Crystal, Space group, Functional, Real part of the dielectric function at 633 nm, Imaginary part of the dielectric function at 633 nm
PtCeSi2, Cmcm, r²SCAN, 1.4, 17